DFT results

transition-state theory on rev-vdW-DF2//r2SCAN+rVV10 run on clean (110) facet of Mo, reaction SiMe(NMe2)3 → SiMe(NMe2)2* + NMe2* (SiMe(NMe2)3 = tris(dimethylamino)(methyl)silane), 1.12 nm² cell, gas at 10 Pa (remark: this method missed its lab check on sticking probabilities; the saddle may be that of another motion) finished: log10 of the net rate per site in s⁻¹ at 150 °C, for this reaction in the absence of competing ones = 4.3, log10 of the net rate per site in s⁻¹ at 250 °C, for this reaction in the absence of competing ones = 4.2, log10 of the net rate per site in s⁻¹ at 350 °C, for this reaction in the absence of competing ones = 4.2, log10 of the net rate per site in s⁻¹ at 450 °C, for this reaction in the absence of competing ones = 4.0
rev-vdW-DF2 run on OH-covered β-Ga2O3(010) with 5.8 terminal OH nm⁻² and 5.8 bridging OH nm⁻², band of the O-H stretch of hydrogen-bonded OH bonded to two Ga (the 3rd highest in wavenumber of 4 such; 2 modes per cell), 1.4 nm² cell finished: avg. bond length (stretching bonds) = 1.006 Å
transition-state theory on HSE06-D3(BJ)//r2SCAN+rVV10 run on amorphous SiO2 with 4.1 OH/nm², reaction Mo(CO)6 → Mo(CO)5* + CO at a full inhibitor layer of methanesulfonic acid (bound by MeSO3H + OH* → CH3SO3* + H2O; 3.4 per nm²), 1.45 nm² cell, gas at 10 Pa (remark: not checked against measurements; one patch of a glass that a learned potential made; the slab has a lower form; with estimated vibrations) finished: log10 of the net rate per site in s⁻¹ at 150 °C, for this reaction in the absence of competing ones = -17.5, log10 of the net rate per site in s⁻¹ at 250 °C, for this reaction in the absence of competing ones = -14.2, log10 of the net rate per site in s⁻¹ at 350 °C, for this reaction in the absence of competing ones = -12.0
HSE06 hybrid DFT run on N on P's site in free-standing monolayer phosphorene (remark: such sites, shapes and spins missed their lab check) finished: N_↑ − N_↓ (q = 0) = 0.0 μ_B, nearest-neighbor N–P distance in charge state 0 = 1.76 Å, net atomic charge of N from Bader analysis, charge state 0 = -2.00 e
r2SCAN+rVV10 on rescaled PBEsol geometries run on RuAl (ruthenium aluminide) (Pm-3m), (430) surface, unreconstructed, vicinal to (110), second lowest-energy edge termination in PBEsol at midway chemical potentials, whose least coordinated atom is Ru with 8 neighbours, with 0.5 fewer Al atoms per period than the crystal and its terraces would have (remark: not checked against measurements; run without spin, though a magnetic state lies lower) finished: WF = 4.67 eV
harmonic transition-state theory on rev-vdW-DF2 run on the reaction CCHCHCCHCC* → CHCHC* + CCHCC* on Ru(10-15) (remark: this method missed its lab check on barriers) finished: decadic logarithm of the forward rate coefficient in s⁻¹ at 200 °C = 0.6, decadic logarithm of the forward rate coefficient in s⁻¹ at 300 °C = 2.8, decadic logarithm of the forward rate coefficient in s⁻¹ at 400 °C = 4.4, log10 of the reverse rate constant in s⁻¹ at 300 °C, per site at unit coverages = 2.8
DD-PBE0 on r2SCAN geometries run on interstitially incorporated Bi in amorphous Al2O3, charge +3, Fermi level at mid-gap, mean over cells' lowest sites (remark: not checked against measurements; a learned potential made the glass; the glass settled further in some cells) finished: solution energy relative to an isolated Bi atom = 0.22 eV
one-shot HSE06 on r2SCAN+rVV10 orbitals and geometries run on a free-standing (211) film of 5 cation layers cut from antipolar orthorhombic (Pbca) HfO2, indexed on a 10.0 × 5.2 × 5.0 Å cell, in-plane lattice relaxed, with areas as cut, bare (remark: not checked against measurements; the k-mesh can miss a band edge) finished: EA (bulk band edge, mean of both faces) = 2.26 eV